Simulation summary

| crystal | space group | system | method | remark | result | measured |
|---|---|---|---|---|---|---|
| O2 Rb1 Sc1 | I-42d | P = 3 GPa | LDA | - | one-third of the trace of the high-frequency dielectric tensor 3.366; n∞ (orientational average) 1.835; birefringence Δn (ne − no) -0.054 | - |
| Ag2Hg2P2Se3S5 | P1 | - | PBEsol | doubtful | one-third of the trace of the high-frequency dielectric tensor 8.937; n∞ (orientational average) 2.990 | - |
| Al1 Ga1 O6 Si2 | P31m | - | PBEsol+D3(BJ) | - | one-third of the trace of the high-frequency dielectric tensor 3.343; n∞ (orientational average) 1.828; birefringence Δn (ne − no) 0.033 | - |
| Au2 Br2 Cl2 Hg1 | C2 | - | PBEsol | - | one-third of the trace of the high-frequency dielectric tensor 5.033; n∞ (orientational average) 2.244; frequency of the lowest Γ-point optical mode (negative values denote imaginary frequencies) -27.02 cm-1 | - |
| Br6 Sc1 Sn1 Tl1 | P312 | [1-100] axis strained by +1.5%, remaining dimensions unchanged | PBEsol | - | one-third of the trace of the high-frequency dielectric tensor 4.624; n∞ (orientational average) 2.150 | - |
| B1 PbTe | - | [111] axis strained by +3.6%, remaining dimensions unchanged | SG4 | doubtful | one-third of the trace of the high-frequency dielectric tensor 28.72; n∞ (orientational average) 5.359 | unstrained PbTe (Fm-3m): electronic permittivity = 33 (approximate value); unstrained PbTe (rock salt, Fm-3m): refractive index = 5.7 (300 K) |
| Ba1 Ca2 O6 Se1 | R-3 | ε_biax = -1% in the (0001) plane | r2SCAN+D4 | - | one-third of the trace of the high-frequency dielectric tensor 3.563; n∞ (orientational average) 1.888; birefringence Δn (ne − no) -0.013 | - |
| As2 K1 Mg2 Na1 | P4mm | - | LDA | doubtful | one-third of the trace of the high-frequency dielectric tensor 7.736; n∞ (orientational average) 2.781 | - |
| Al2 As3 Ga2 P1 | Fmm2 | ε_biax = +0.75% in the (001) plane | PBEsol | doubtful | one-third of the trace of the high-frequency dielectric tensor 11.00; n∞ (orientational average) 3.317 | - |
| Ag1 Al1 Se2 | P3m1 | - | PBEsol | doubtful | one-third of the trace of the high-frequency dielectric tensor 10.11; n∞ (orientational average) 3.179 | Ag1 Al1 Se2 (chalcopyrite, I-42d): refractive index = 2.47 |
| Pb1 Sr2 Te4 Zn1 | P2/m | - | PBEsol | doubtful | one-third of the trace of the high-frequency dielectric tensor 11.04; n∞ (orientational average) 3.322 | - |
| K1 Li1 O4 S1 | I-4 | - | r2SCAN | - | one-third of the trace of the high-frequency dielectric tensor 2.038; n∞ (orientational average) 1.428; birefringence Δn (ne − no) -0.004 | K1 Li1 O4 S1 (II, P63): size of the birefringence = 0.0006 (at 546.1 nm); K1 Li1 O4 S1 (hexagonal 6, P63): refractive index = 1.474 (at 546 nm, in the basal plane) |
| BaSrOsH6 | F-43m | - | LDA | - | one-third of the trace of the high-frequency dielectric tensor 4.677; n∞ (orientational average) 2.163; birefringence Δn (ne − no) 0.000 | - |
| Ba1 O2 | Immm | - | r2SCAN | - | one-third of the trace of the high-frequency dielectric tensor 3.208; n∞ (orientational average) 1.791 | Ba1 O2 (I4/mmm): refractive index = 1.775 (at 589 nm, middle principal value) |
| Al1 Na1 Po2 | I4/mcm | - | LDA | doubtful | one-third of the trace of the high-frequency dielectric tensor 10.27; n∞ (orientational average) 3.205 | - |
| cubic BaTiO3 | Pm-3m | - | PBEsol | - | one-third of the trace of the high-frequency dielectric tensor 6.726; n∞ (orientational average) 2.594; birefringence Δn (ne − no) 0.000 | refractive index = 2.4 (cubic perovskite, single crystal, paraelectric phase); BaTiO3 (P4mm): electronic permittivity = 5.76 (square of refractive index); BaTiO3 (tetragonal, P4mm): size of the birefringence = 0.055 (single crystal, 298 K, negative, n_c - n_a = -0.055) |
| BaCdOPo | P63mc | +2.25% biaxial strain in the (10-10) plane | r2SCAN | doubtful | one-third of the trace of the high-frequency dielectric tensor 6.446; n∞ (orientational average) 2.539 | - |
| SrAg6F8 | R-3 | -3% uniaxial strain along [1-100] | r2SCAN | doubtful | one-third of the trace of the high-frequency dielectric tensor 3.421; n∞ (orientational average) 1.849 | - |
| Na1 Pt2 Se3 | R-3m | - | EV93 | doubtful | one-third of the trace of the high-frequency dielectric tensor 10.32; n∞ (orientational average) 3.212 | - |
| CaS3 | P-421m | - | r2SCAN+D3(BJ) | - | one-third of the trace of the high-frequency dielectric tensor 6.661; n∞ (orientational average) 2.581 | - |
| Au1 Fr1 S1 | Cmcm | - | PBEsol | doubtful | one-third of the trace of the high-frequency dielectric tensor 4.992; n∞ (orientational average) 2.234 | - |
| Ga1 O1 | Imm2 | - | r2SCAN | - | one-third of the trace of the high-frequency dielectric tensor 4.105; n∞ (orientational average) 2.026 | - |
| Ba3MoO6 | C2/m | +1.5% biaxial strain in the (001) plane | AK13 | - | one-third of the trace of the high-frequency dielectric tensor 4.246; n∞ (orientational average) 2.061 | - |
| Br3 Cs1 Pb1 | I4/mcm | ε_biax = +1.6% in the (110) plane | r2SCAN | - | one-third of the trace of the high-frequency dielectric tensor 3.953; n∞ (orientational average) 1.988 | - |